{"compound": "ordered Ba0.5Sr0.5Cl2", "space_group": "R-3m", "system": "(11-20) face, 5.0 Å film", "method": "DFT-HSE06", "surface energy per unit area [J/m2]": 0.21}
{"compound": "CuSbSe", "space_group": "Pnma", "system": "(010) face, 10.2 Å film", "method": "r2SCAN+D3(BJ)", "surface energy per unit area [J/m2]": 0.58}
{"compound": "InAl4As4Sb", "space_group": "R3m", "system": "(11-20) surface, 4.1 Å film", "method": "PET-OMAD-S+D3(BJ) (machine-learned potential)", "surface energy per unit area [J/m2]": 0.81}
{"compound": "Ti5PtZn2", "space_group": "I4/mmm", "system": "(100) surface, 9.5 Å film", "method": "DFT-r2SCAN", "remark": "doubtful: it includes the strain energy of another functional's geometry", "surface energy per unit area [J/m2]": 1.88}